DFT results

Al₂CoTi₂Si (Cmcm, orthorhombic), (010) surface plane by r2SCAN => surface energy 1.84 J/m²
Bi₃SbTe₆ (P2₁/m, monoclinic) by HSE06 => calculated band gap 0.95 eV
Nb₃LiO₈ (P2₁/c, monoclinic) by r2SCAN => energy of formation -2.86 eV per atom
B37N35 (Cm), (010) surface by r2SCAN => ionization potential 6.03 eV
CuLiSi₂B₁₂ (P-1, triclinic) by r2SCAN => shear modulus 134 GPa, Young's modulus 322 GPa
GaZn₄SbSe₈ (P-4, tetragonal) by r²SCAN+rVV10 => energy of formation -0.58 eV per atom
AlCu₂S₃ (Cc, monoclinic) by r2SCAN => density 3.83 g/cm³, energy above competing phases -2 meV/atom, cohesive energy 4.12 eV/atom, states at Fermi level 0.56 per eV per atom
GaAl3SbAs3 (Pmm2) by HSE06 => energy of formation -0.48 eV per atom
AlZn₂Hf (P4/mmm, tetragonal), (111) surface plane by r2SCAN => surface energy 1.89 J/m²
Sc₅Se₆S₂ (R-3m, rhombohedral) by r²SCAN+rVV10 => volume 23.6 Å³ per atom
Rb5NaAl3O3(BO3)3 (P-6) by HSE06 => calculated least direct gap 4.37 eV
Al₂In₄S₉ (P2₁, monoclinic) by HSE06 => calculated least direct gap 2.83 eV
Rh₂NaH₇ (Cmmm, orthorhombic), (010) surface plane by r2SCAN => work function 3.34 eV
Sc₈LaSr₃O₁₆ (Pm, monoclinic) by r2SCAN => net moment 0.00 μB per atom
Zn₇Hg₈GdPSe₈S₇ (R3m, rhombohedral), (10-11) surface plane by r²SCAN+rVV10 (remark: perhaps lowered by a distortion) => surface energy 0.46 J/m²
Y3AlC3 (Pnma), neutral Al vacancy by r2SCAN (remark: unsure) => change of the net moment by a vacancy 0.00 μB
CoNb₁₄B₃₀ (P6/mmm, hexagonal) by r2SCAN => bulk modulus 289 GPa
Li4Al2SbTe2I3 (P-4m2) by r²SCAN+rVV10 => energy of formation -0.98 eV per atom
Al₂In₂Ba (I4/mmm, tetragonal), (001) surface plane by r²SCAN+rVV10 => work function 2.83 eV
CsLi3Ba3Pt3 (P4/nmm) by r²SCAN+rVV10 => density 6.27 g/cm³, energy above competing phases 33 meV/atom, cohesive energy 3.57 eV/atom, states at Fermi level 0.48 per eV per atom
B₂AsP (Pna2₁, orthorhombic), Hᵢ defect by r²SCAN, against HSE06's band edges => defect's donor level, below the conduction-band bottom 1.25 eV, defect's acceptor level, above the valence-band top 0.62 eV, defect's deepest level, from the nearer band edge 0.62 eV, formation energy of interstitial H⁺ at the valence-band top 2.58 eV
AuYS₂ (R-3m, rhombohedral), P_{S} defect by r²SCAN+rVV10, against HSE06's band edges => defect's donor level, below the conduction-band bottom 2.20 eV, dopant acceptor level above the valence-band top 0.98 eV, defect's deepest level, from the nearer band edge 0.98 eV
Al₂ZnRh (P6₃mc, hexagonal) by r2SCAN => energy above competing phases 25 meV/atom, states at Fermi level 0.22 per eV per atom
Ca₂LaMg₂Ge₂O₁₂As (Ibca, orthorhombic) by r2SCAN => energy of formation -2.67 eV per atom